Computed values

Experiment gives unstrained SrTiO3 (Pm-3m) a refractive index of 2.409 (single crystal, at 589 nm). According to DFT (LDA), orthorhombic SrTiO3 (Amm2) (+0.8% [100] uniaxial strain) has an orientationally averaged refractive index in the long-wavelength limit of 2.507.

According to DFT-r2SCAN, cubic ordered ZnSe0.25S0.75 (P-43m) (remark: doubtful: two programs disagree under PBEsol) has an orientationally averaged refractive index in the long-wavelength limit of 2.381.